Computed values

Crystal, Case, Theory, Remark, Phononic thermal conductivity at room temperature with 1 × 10²¹ defects per cubic centimetre [W/(m K)]
zincblende GeSi, "Ca substituting for Ge, off-center calcium in the -2 charge state, ordered host model, no scattering by free electrons or holes", HSE06 (partly with r2SCAN force constants) + T-matrix and Boltzmann transport, "the same calculation in r2SCAN missed its lab check on dopants that give free carriers; rough, as it's largely extrapolated to long waves; from a small supercell, whose images affect the defect strongly; the real, disordered material conducts heat much less well", 10.7